Simulation summary

With r2SCAN+rVV10 with HSE06 band edges, we obtain for cubic MgAl2O4(111) on orthorhombic SrCO3(001) a valence offset (film less substrate) of 0.84 eV and a conduction offset (film less substrate) of 1.71 eV.
With r2SCAN+rVV10, we obtain for tetragonal AgInS2(110) deposited on cubic Ca3SnO(110) a work of separation of 1.60 J/m², a shortest distance across of 2.63 Å and an interface dipole of 2.70 eV.